crystal, symmetry, functional, result
LaAgOS, P4/nmm, r2SCAN meta-GGA, average second-order on-site IFC of Ag atoms 47 N/m; average second-order on-site IFC of La atoms 177 N/m; average second-order on-site IFC of O atoms 139 N/m; average second-order on-site IFC of S atoms 75 N/m
thiospinel NiRh2S4, -, r2SCAN meta-GGA, average second-order on-site IFC of Ni atoms 139 N/m; average second-order on-site IFC of Rh atoms 191 N/m; average second-order on-site IFC of S atoms 168 N/m
Li3Ba2TaN4, C2/c, r2SCAN meta-GGA, average second-order on-site IFC of Li atoms 69 N/m; average second-order on-site IFC of Ba atoms 94 N/m; average second-order on-site IFC of Ta atoms 656 N/m; average second-order on-site IFC of N atoms 188 N/m
EuPt2, Fd-3m, r2SCAN meta-GGA, average second-order on-site IFC of Eu atoms 86 N/m; average second-order on-site IFC of Pt atoms 157 N/m